Calculated properties

We ran r²SCAN on Ba$_{2}$CaAlGe$_{2}$ in Ibam, orthorhombic and found that its resistivity times mean free path along worst axis is 66.2 ×10⁻¹⁶ Ω m² and its spin polarisation of current is 50 %.
We ran r²SCAN on Y2Ir5P2 in P4/mmm and found that its resistivity times mean free path along worst axis is 35.3 ×10⁻¹⁶ Ω m².
We ran r²SCAN on Ti$_{3}$IrS$_{6}$ in R$\bar{3}$, rhombohedral and found that its resistivity times mean free path along worst axis is 32.1 ×10⁻¹⁶ Ω m².
We ran r²SCAN on Y$_{2}$AuGe$_{3}$ in Fmmm, orthorhombic and found that its resistivity times mean free path along worst axis is 35.9 ×10⁻¹⁶ Ω m².
When SrPdCuAs$_{2}$ in P4/nmm, tetragonal is calculated with r²SCAN, the resistivity times mean free path along worst axis is 21.6 ×10⁻¹⁶ Ω m².
We ran r²SCAN on ordered ScIn$_{0.25}$Al$_{0.75}$ in Pmma, orthorhombic and found that its resistivity times mean free path along worst axis is 30.7 ×10⁻¹⁶ Ω m².
When PaReAl$_{2}$ in P2$_{1}$/m, monoclinic is calculated with r²SCAN, the resistivity times mean free path along worst axis is 32.8 ×10⁻¹⁶ Ω m².
When IrPdSb4 in P21/c is calculated with r²SCAN, the resistivity times mean free path along worst axis is 27.2 ×10⁻¹⁶ Ω m².
We ran r²SCAN on CuAu$_{6}$Zn$_{5}$ in Cmmm, orthorhombic and found that its resistivity times mean free path along worst axis is 9.27 ×10⁻¹⁶ Ω m².
When SrPt$_{2}$Si in P6$_{2}$22, hexagonal is calculated with r²SCAN, the resistivity times mean free path along worst axis is 28.3 ×10⁻¹⁶ Ω m².
When LiErGe in P$\bar{6}$2m, hexagonal is calculated with r²SCAN, the resistivity times mean free path along worst axis is 397 ×10⁻¹⁶ Ω m².
When Y5In2Bi2 in Cmce is calculated with r2SCAN+rVV10, the resistivity times mean free path along worst axis is 125 ×10⁻¹⁶ Ω m² and the spin polarisation of current is 83 %.
We ran r2SCAN+rVV10 on BaRhB in P4/nmm, tetragonal and found that its resistivity times mean free path along worst axis is 127 ×10⁻¹⁶ Ω m².
We ran r²SCAN on ordered Mg$_{0.5}$Zn$_{2.5}$Au in Immm, orthorhombic and found that its resistivity times mean free path along worst axis is 11.8 ×10⁻¹⁶ Ω m².
We ran r²SCAN on Ba$_{2}$Ga$_{2}$Ge$_{2}$As in C2/m, monoclinic and found that its resistivity times mean free path along worst axis is 41.5 ×10⁻¹⁶ Ω m².
When CaZr$_{2}$Zn$_{6}$ in P6/mmm, hexagonal is calculated with r²SCAN, the resistivity times mean free path along worst axis is 34.2 ×10⁻¹⁶ Ω m².
When Mn$_{3}$Fe$_{4}$ in I4/mmm, tetragonal is calculated with r²SCAN, the resistivity times mean free path along worst axis is 53.6 ×10⁻¹⁶ Ω m² and the spin polarisation of current is 9 %.
When HfVInC in P63mc is calculated with r²SCAN, the resistivity times mean free path along worst axis is 98.4 ×10⁻¹⁶ Ω m².
We ran r²SCAN on Ca$_{3}$YPd$_{4}$ in P4/mmm, tetragonal and found that its resistivity times mean free path along worst axis is 21.9 ×10⁻¹⁶ Ω m².
When Y$_{3}$IrSe$_{2}$ in Fddd, orthorhombic is calculated with r²SCAN, the resistivity times mean free path along worst axis is 63.0 ×10⁻¹⁶ Ω m².
We ran r²SCAN on ScVFe2 in P4/mmm and found that its resistivity times mean free path along worst axis is 13.1 ×10⁻¹⁶ Ω m² and its spin polarisation of current is 41 %.
We ran r²SCAN on Ti$_{2}$Mo$_{4}$Ge$_{3}$C$_{3}$ in C2/c, monoclinic and found that its resistivity times mean free path along worst axis is 18.3 ×10⁻¹⁶ Ω m².
We ran r²SCAN on LaScCu2Sn2 in P-3m1 and found that its resistivity times mean free path along worst axis is 52.8 ×10⁻¹⁶ Ω m².
When Sc$_{3}$PtCu$_{2}$ in P$\bar{3}$m1, trigonal is calculated with r²SCAN, the resistivity times mean free path along worst axis is 12.9 ×10⁻¹⁶ Ω m².